Calculations on interstitial S in the amorphous film of an a-Ti0.50Si0.50/Si contact (site 1, 1 Ti and 5 Si neighbors, wide sample 4) with HSE06+SOC yield a segregation energy relative to the bulk of -2.30 eV and a ΔSBH for electrons of -0.0173 eV.
With PET-MAD (a learned potential, unrelaxed), we obtain for Al substituting for Ge in plane 4 (site 3, 3 Ge and 1 Si neighbors) at the a-Ti0.50(Si,Ge)0.50/Si0.5Ge0.5 interface, sample 3 a segregation energy relative to the bulk of 0.153 eV.